Calculated properties

Q: What does r²SCAN+D3(BJ) give for Al on the Zr site (Al_Zr) in ZrTiSe4 (P2/m) (substitution level 1/4)?
A: The electronic density of states near the Fermi level (within about 0.4 eV) is 0.209 states/eV per atom.

Task: estimate the HISS result for Nb substituting for Sc in CaScSn6 (P4/mmm) (1 in 4).
Answer: electronic density of states near the Fermi level (within about 0.4 eV) 0.398 states/eV per atom

Task: estimate the HSEsol result for Ti3NiAg2Al15 (Cm).
Answer: electronic density of states near the Fermi level (within about 0.4 eV) 0.349 states/eV per atom and mixing enthalpy with respect to R3m TiNiAl5 and R3m TiAgAl5 12.49 meV per atom

Task: estimate the HSE06 hybrid DFT result for In2Au2Sn3 (I4mm).
Answer: electronic density of states near the Fermi level (within about 0.4 eV) 0.351 states/eV per atom

Task: estimate the HSE06 hybrid DFT result for VMnGa (I4mm).
Answer: electronic density of states near the Fermi level (within about 0.4 eV) 0.576 states/eV per atom

Q: What does vdW-DF3-opt2 give for a neutral La interstitial in LaZrGe (P4/nmm) (24-atom cell)?
A: The electronic density of states near the Fermi level (within about 0.4 eV) is 0.963 states/eV per atom.

Q: What does r2SCAN meta-GGA give for MgZrRh (P4/nmm)?
A: The electronic density of states near the Fermi level (within about 0.4 eV) is 0.574 states/eV per atom.

Q: What does r2SCAN meta-GGA give for O on the N site (O_N) (next to 3 Sc and 3 Zr) in Sc5Zr3N8 (R-3m) (substitution level 1/16)?
A: The electronic density of states near the Fermi level (within about 0.4 eV) is 0.215 states/eV per atom.

Task: estimate the HSE12 result for a neutral Hf vacancy in MgHf2C (P63/mmc) (32-atom cell).
Answer: electronic density of states near the Fermi level (within about 0.4 eV) 0.428 states/eV per atom

Q: What does r²SCAN+SOC give for a neutral P vacancy (V_P) in Nb4ZnC2P (P-6m2) (cell size N_atoms = 32)?
A: The electronic density of states near the Fermi level (within about 0.4 eV) is 0.373 states/eV per atom.

Q: What does DFT (PBEsol) give for the neutral Ga self-interstitial (Ga_i) in Ca2ZnGa4Al3 (P-4m2) (cell size N_atoms = 30)?
A: The electronic density of states near the Fermi level (within about 0.4 eV) is 0.296 states/eV per atom.

Task: estimate the r²SCAN+rVV10 result for hexagonal Sb2Te (P-3m1).
Answer: electronic density of states near the Fermi level (within about 0.4 eV) 0.161 states/eV per atom

Q: What does r2SCAN meta-GGA give for Mn on the Pt site (Mn_Pt) in B20 PtAl (doped with 12.5% manganese)?
A: The electronic density of states near the Fermi level (within about 0.4 eV) is 0.215 states/eV per atom, the electron spin polarization in an energy window around E_F is -40.22 %, the total magnetization of the cell is 3.865 Bohr magnetons and the maximum atom-resolved spin moment is 3.889 Bohr magnetons.

Q: What does HSE06 hybrid DFT give for S on the C site (S_C) in Ti2AlC MAX phase (substitution level 1/8)?
A: The electronic density of states near the Fermi level (within about 0.4 eV) is 0.320 states/eV per atom.

Task: estimate the r²SCAN+rVV10 result for HfZrCo2Ni2Zn2 (P-4m2).
Answer: electronic density of states near the Fermi level (within about 0.4 eV) 0.681 states/eV per atom and mixing enthalpy with respect to F-43m ZrCoNiZn and F-43m HfCoNiZn 0.518 meV per atom

Task: estimate the vdW-DF2 result for neutral Au on the Si site (Au_Si) (3-fold site) in Y2Au2Si3 (P21/m) (cell size N_atoms = 28).
Answer: electronic density of states near the Fermi level (within about 0.4 eV) 0.298 states/eV per atom

Task: estimate the optB88-vdW result for a neutral Zn vacancy (V_Zn) (13-fold site) in Pt5Zn6 (Immm) (cell size N_atoms = 33).
Answer: electronic density of states near the Fermi level (within about 0.4 eV) 0.251 states/eV per atom

Task: estimate the r2SCAN meta-GGA result for Hg substituting for Al (next to 9 Al and 3 Cu) in Ag3Cu2Al3 (R3m) (1 in 12).
Answer: electronic density of states near the Fermi level (within about 0.4 eV) 0.264 states/eV per atom

Q: What does r²SCAN+rVV10 give for Zr4GaN3 (P63/mmc)?
A: The electronic density of states near the Fermi level (within about 0.4 eV) is 0.259 states/eV per atom.

Task: estimate the r²SCAN+rVV10 result for a neutral N vacancy in MgZr2N (R3m) (28-atom cell).
Answer: electronic density of states near the Fermi level (within about 0.4 eV) 0.633 states/eV per atom

Task: estimate the vdW-DF result for Te substituting for P (9-fold site) in Pd2P (Cmc21) (12.5% Te).
Answer: electronic density of states near the Fermi level (within about 0.4 eV) 0.342 states/eV per atom

Task: estimate the PBEsol+SOC result for MnPd3Pt2 (C2) (remark: not the ground state).
Answer: electronic density of states near the Fermi level (within about 0.4 eV) 1.072 states/eV per atom, maximum atom-resolved spin moment 3.868 Bohr magnetons and largest single-atom μ_orb (magnitude) 0.031 Bohr magnetons

Task: estimate the BEEF-vdW result for Sr on the Y site (Sr_Y) in YB2C2 (I4/mcm) (substitution level 1/8).
Answer: electronic density of states near the Fermi level (within about 0.4 eV) 0.169 states/eV per atom

Task: estimate the HSE06 hybrid DFT result for V12Ga3Sn (Pmmm).
Answer: electronic density of states near the Fermi level (within about 0.4 eV) 0.936 states/eV per atom